{"compound": "Rh(111)/bcc Ta(110) CSL heterointerface containing C", "system": "one solute atom per 0.75 nm², matched at 6:5 surface cells, rotated by 19.5°, Ta strained by -0.4% and -2.4%", "method": "RPBE", "remark": "the same calculation in r2SCAN missed its lab check; an idealized interface, with no sites tried inside the Ta; the conductor would break within itself first", "Rice-Wang change in the work of separation per solute atom (negative if embrittling) (solute on the Rh fracture surface) [eV]": 0.24}
{"compound": "C", "space_group": "Fd-3m", "system": "Ti on C's site, neutral, 1e20 defects/cm³", "method": "HSE06 (partly with r2SCAN force constants) + T-matrix and Boltzmann transport", "remark": "the same calculation in r2SCAN missed its lab check; from a small supercell, whose images affect the defect strongly", "reduction of the lattice thermal conductivity at 300 K [%]": 77, "added thermal resistivity at 300 K [m K/kW]": 1.2}
{"compound": "In2O3 in the Ia-3 structure with 3.12% substitution of In by Y (9.5×10²⁰ cm⁻³)", "system": "periodic array of neutral dopants, site beside 6 O, at the undoped r2SCAN lattice, site symmetry 2, no spin-orbit coupling", "method": "LAK on r2SCAN geometries", "remark": "not checked against measurements; another form is close in energy, and other methods may prefer it", "dopant scattering potential for electrons (rms matrix element times cell volume, between states 0.62 Å⁻¹ apart and 1.21 eV from the band edge) [eV Å³]": 49}
{"compound": "an intermediate of the gas-phase ligand exchange NbF5 + AlH(CH3)2 → NbHF4 + Al(CH3)2F", "system": "singlet, with both the old and the new bonds", "method": "ωB97X-D3(BJ)", "Al-F distance (bond that the reaction forms) [Å]": 1.81, "Al-F Mayer bond order (bond that the reaction forms)": 0.58}
{"compound": "free-standing Hf0.5Zr0.5O2 slab (parent phase: polar orthorhombic Pca21, orientation: (100), cation layers: 6)", "system": "polar axis c, Hf and Zr in alternate planes, with 1 × (O replaced by 2 Cl) on each face per 26 Å² cell", "method": "LDA on r2SCAN+rVV10 geometries", "remark": "not checked against measurements", "surface energy (mean of both faces, relative to the crystal and free HCl and H2O at 0 K) [J/m²]": 1.05, "energy relative to the bulk monoclinic (P21/c) phase and free HCl and H2O at 0 K [meV per cation]": 322.2, "energy of the crystal that it was cut from relative to the bulk monoclinic (P21/c) phase [meV per cation]": 43.3, "energy change from the bare film (per O replaced by 2 Cl, taking up HCl and giving off H2O, negative if favorable) [eV]": -1.227, "vacuum level at the polarization's positive face minus that at its negative face [eV]": -0.28}
{"compound": "4H-SiC", "space_group": "P63mc, no. 186", "system": "point defect P_C, 4H polytype, quasi-cubic (k) C site, charge +1", "method": "PBEsol (partly with r2SCAN force constants) + T-matrix", "remark": "not checked against measurements; the defect's scattering is probably a little low; a weak resonance can come from the cell's size", "resonant phonon-scattering frequency [THz]": 6.7}
{"compound": "beta-MoSi2", "space_group": "P6222, no. 180", "system": "point defect F_i", "method": "r²SCAN", "remark": "may be far off, from a poor partition", "Bader charge of the F atom (defect charge +1) [e]": -1.02, "Bader charge of the F atom (defect charge -1) [e]": -0.99}
{"compound": "amorphous Si3N4 with 4.3 NH2 and 4.3 NH per 100 Å² of surface", "system": "reaction N-H* + MoCl5 → N-MoCl4* + HCl at a full inhibitor layer of acetic acid (bound by AcOH + NH2* → C2H3O2* + NH3; 4.3 per nm²), 1.16 nm² cell, gas at 10 Pa", "method": "transition-state theory on r2SCAN+rVV10", "remark": "not checked against measurements; its edge-sharing tetrahedra may be unusually reactive; one patch of a glass that a learned potential made; the by-product is still bonded; the slab has a lower form; with estimated vibrations", "Arrhenius activation energy of desorption of the gaseous product (400 °C) [eV]": 0.51, "log10 of the prefactor of desorption of the gaseous product in s⁻¹ (400 °C)": 16.0, "log10 of the rate constant of desorption of the gaseous product in s⁻¹ (400 °C)": 12.2}